Calculated properties

formula, space group, system, theory, ε⊥ (normal to the (0001) plane) [%]
RbAu3Se2, P-3m1, +1.2% biaxial strain in the (0001) plane, DFT (PBEsol), -1.957
Ga5 In1 N6, P3m1, "(0001) biaxial strain, ε = +0.5%", r2SCAN meta-GGA, -0.248
Ba2 F1 N1, P3̄m1, "(0001) biaxial strain, ε = +4.5%", DFT (PBE), -1.256
C1 N1 Zr2, R3̄m, "(0001) biaxial strain, ε = -1.5%", DFT (PBEsol), 0.962
Ge2 Sb1 Sc1 Te5, P3m1, "(0001) biaxial strain, ε = -2%", rev-vdW-DF2, 1.612
TlBiS2, R-3m, +0.75% biaxial strain in the (0001) plane, DFT (PBE), -0.727
ZrTa6C7, R-3m, +0.75% biaxial strain in the (0001) plane, DFT (PBEsol), -0.525
As1 Au2 La2 Sn1, P6̄m2, "(0001) biaxial strain, ε = -1%", DFT (PBE), 1.523
C5 Hf2 Si3, R3m, "(0001) biaxial strain, ε = +1%", DFT (PBE), -0.548
hexagonal cadmium sulphide, -, "(0001) biaxial strain, ε = -1%", DFT (PBEsol), 0.938
ordered Zr₀.₅Ti₀.₅N, P3m1, "(0001) biaxial strain, ε = +0.5%", DFT-LDA, -0.434
Al4 S2 Se1 Te1, P3m1, "(0001) biaxial strain, ε = +0.5%", PBE+D3(BJ), -0.282
ordered In₀.₅Al₀.₅Sb, P3m1, "(0001) biaxial strain, ε = +2.4%", DFT (PBE), -1.048
Al1 Bi2 O6 Ti1, R3̄, "(0001) biaxial strain, ε = -1.2%", DFT (PBEsol), 1.100
Mo2 Re1 S8 Zr1, P3m1, "(0001) biaxial strain, ε = -1.2%", PBE+D3(BJ), 0.264
VNbC2, P-6m2, -4.5% biaxial strain in the (0001) plane, DFT (PBE), 2.043
Li7 Nb1 O6, R3, "(0001) biaxial strain, ε = -2%", DFT (PBEsol), 1.466
Bi2 Mn1 Se2 Te2, R3m, "(0001) biaxial strain, ε = -1%", PBE+D3(BJ), 1.079
C2 Si1 Ti3, P6₃/mmc, "(0001) biaxial strain, ε = +3%", DFT (PBE), -1.620
Mg1 O6 Zn5, P3m1, "(0001) biaxial strain, ε = -1%", DFT (PBEsol), 1.028
ZnSiN₂ (zinc silicon nitride), R3m, "(0001) biaxial strain, ε = -2%", DFT (PBE), 0.964
Mo1 Rh3 Zr2, R3̄m, "(0001) biaxial strain, ε = +3%", DFT (PBE), -2.218
MgSnO3, R3m, -1% biaxial strain in the (0001) plane, rev-vdW-DF2, 1.153
Bi5 Sb1 Se2 Te7, P3m1, "(0001) biaxial strain, ε = +1%", r2SCAN+D3(BJ), -1.139